rutile rhodium(IV) oxide | PBEsol | square-wire resistivity ρ (w = 8 nm, T = 300 K) 23.9 μΩ·cm
Sc3B4O (space group R-3m) | PBEsol | square-wire resistivity ρ (w = 8 nm, T = 300 K) 31.6 μΩ·cm
VCrAlB2 (space group Cmcm) | PBEsol | square-wire resistivity ρ (w = 8 nm, T = 300 K) 22.5 μΩ·cm
orthorhombic Cu6AlSi (space group Pmm2, No. 25) | PBEsol | square-wire resistivity ρ (w = 8 nm, T = 300 K) 11.9 μΩ·cm
hexagonal Ti3BeB5 (space group P-62m, No. 189) | PBEsol | square-wire resistivity ρ (w = 8 nm, T = 300 K) 19.9 μΩ·cm
Heusler ScPd2Sn (space group Fm-3m, No. 225) | PBEsol | square-wire resistivity ρ (w = 8 nm, T = 300 K) 68.1 μΩ·cm
rhombohedral MgHf3B4C2 (space group R-3m, No. 166) | PBEsol | square-wire resistivity ρ (w = 8 nm, T = 300 K) 47.2 μΩ·cm
Ti2InC (space group P63/mmc) | PBEsol | square-wire resistivity ρ (w = 8 nm, T = 300 K) 18.3 μΩ·cm
hexagonal SrC6F (space group P-6m2, No. 187) | PBEsol | square-wire resistivity ρ (w = 8 nm, T = 300 K) 13.7 μΩ·cm